Simulation summary

- half-Heusler TiRhSb(110) slab, 10.7 Å thin film: PET-MAD-S 1.6 (machine-learned potential) surface energy per unit area 1.78 J/m²
- vanadium dioxide(010) slab (space group P-1, triclinic), 15.0 Å thin film: r2SCAN mean nearest-neighbour distance 1.743 angstrom, distance between the top and bottom atomic planes of the slab 14.07 angstrom, smallest interatomic separation 1.660 angstrom